Calculated properties

| crystal | system | functional | log10 of the backward rate constant in s⁻¹ (300 °C, per site at unit coverages) |
|---|---|---|---|
| I transfer from adsorbed CH3CH2I to the surface, leaving adsorbed C2H5, on Rh(111) already bearing 1.9 MeCp ligands per square nanometer | lateral cell area: 1.57 nm² | harmonic transition-state theory on RPBE//rev-vdW-DF2 | -2.0 |